DFT results

## monoclinic bismuth vanadium oxide (BiV2O6) in C2/m
DFT (r2SCAN) results
atomic volume: 12.0 A^3/atom

## rhombohedral thallium lead oxide (Tl2PbO2) in R-3m
DFT (PBEsol) results
net spin moment: 0.00 Bohr magnetons per atom

## RbK5S3 in Imm2, neutral K vacancy, K-rich
r2SCAN+rVV10 results
formation energy: 3.03 eV

## orthorhombic sodium thallium oxide (Na3TlO2) in Pnma
DFT (r2SCAN) results
enthalpy of formation: -1.25 eV/atom

## cubic cesium sodium molybdenum fluoride (Cs2NaMoF6) in Fm-3m
PBE+U results
remark: without LO-TO splitting
top zone-centre optical mode: 475 1/cm

## KFe(CO3)2 in Pa-3
DFT (r2SCAN) results
enthalpy of formation: -1.60 eV/atom

## hexagonal rubidium hafnium oxide (Rb2HfO3) in P6_3/mcm
DFT (PBE) results
atomic volume: 18.4 A^3/atom

## cubic potassium antimony hexafluoride
G₀W₀@r2SCAN (with r2SCAN's spin-orbit coupling added) results
theoretical direct QP gap (G₀W₀+SOC): 10.79 eV
theoretical difference between the direct and fundamental band gaps (G0W0+SOC): 0.08 eV

## calcium ferrite-type MgAl2O4 in Pnma
DFT (r2SCAN) results
net spin moment: 0.00 Bohr magnetons per atom

## spinel ZnCo2S4
DFT (PBE) results
atomic volume: 16.0 A^3/atom

## monoclinic iron orthotantalate (FeTaO4) in P2/c
DFT (r2SCAN) results
maximum on-site magnetic moment: 3.91 μB
magnetization: 0.00 T
experimental value: FeTaO4 (P42/mnm): ordered moment = 2.96 μB (for Fe, 77 K)

## trirutile lithium hexafluorotitanate
DFT (r2SCAN) results
density: 3.08 g/cc
formation energy with respect to competing phases: -52 meV atom⁻¹
cohesion energy: 4.96 eV/atom